BeBiSbSi in Cc, No. 9
functional: DFT (PBEsol)
cell volume per atom: 25 Å^3/atom

InAl3P3Sb in P3m1
functional: PBE0
calculated direct gap E_g,dir: 1.700 eV

AlN, [1-100]–[11-20] shear strain: +3%
functional: HSE06+BSE
refractive index n at 589 nm with electron-hole interaction: 2.212
expt.: unstrained AlN (P63mc): refractive index 2.15 (at 413.3 nm)

ordered Mg0.5Zn0.5O in R3m, No. 160, (0001)-plane biaxial strain: +1%
functional: WC
remark: doubtful
directionally averaged hole effective mass (harmonic mean): 0.686 m0

Y3PdAg2 in P4/mmm
functional: DFT-LDA
electronic density of states near the Fermi level (within about 0.2 eV): 0.732 states/eV per atom

AlGa3AsSb3 in Pmm2
functional: DFT (r2SCAN)
calculated bandgap: 0.5 eV

GdMgPt2Sc2 in C2/m, No. 12
functional: DFT (r2SCAN)
total magnetic moment per atom: 1.3 μ_B/atom

Ga2IrRu in Fm-3m, No. 225
functional: DFT (PBEsol)
electronic density of states near the Fermi level (within about 0.2 eV): 0.328 states/eV per atom
average v_F: 7.342 10⁵ m/s
shear modulus (VRH average): 105.8 GPa
modulus of elasticity (Hill average): 276.9 GPa
elastic stiffness c11: 384.2 GPa
elastic stiffness c12: 168.2 GPa

BLiO4Si in I-4, No. 82
functional: QSGW
calculated bandgap: 11.0 eV

Al2As2In3P3 in Imm2, No. 44
functional: hybrid DFT (HSE06)
calculated bandgap: 1.8 eV

8H-SZn, (10-10)-plane biaxial strain: -1.2%
functional: HISS
calculated direct gap E_g,dir: 3.982 eV
E(ε) − E(0): 2.629 meV atom⁻¹
⟨σ_∥⟩ (tension positive): -1.804 GPa
expt.: unstrained SZn (8H, P63mc): band gap 3.83 eV

PdPtRuTa in Pmmm, No. 47
functional: PET-MAD-S 1.6 (machine-learned potential)
cell volume per atom: 15 Å^3/atom

CdIn2GeO6 in R-3, on the lattice of CdIn2SnO6
functional: hybrid DFT (HSE06)
calculated bandgap: 1.9 eV

SnGeSi8 in R3m
functional: DFT (PBEsol)
calculated bandgap: 0.0 eV

MgP2Sn in I-42d, No. 122
functional: HSE03
calculated direct gap E_g,dir: 1.934 eV

Cd2MgO6W in R3, No. 146, [0001]–[11-20] shear strain: +1.5%
functional: rSCAN
calculated direct gap E_g,dir: 3.064 eV